Computed values

formula & space group & system & theory & result \\
\hline
sodium nickel oxide (Na3NiO2) & P42/mnm & - & mBEEF & atomic volume 15.0 Å³ per atom \\
zirconium silver germanide (ZrAgGe) & P4/nmm & - & DFT-r2SCAN & crystal density 8.163 g/cm^3; mean nearest-neighbour distance 2.739 angstrom; lattice parameter along the a axis 3.903 angstrom; c lattice constant 7.255 angstrom; average distance from the Ag site to its 12 nearest neighbors 2.916 angstrom \\
Nb6Mg3Ag & Amm2 & on the lattice of Nb6AgHg3 & HSEsol+SOC & density of electronic states g(E) within roughly 0.2 eV on either side of the Fermi level 0.578 states/eV per atom \\
Ag2ZnSiS2Te2 & Pm & - & PET-MAD-S 1.6 (machine-learned potential) & bulk modulus K 49 GPa \\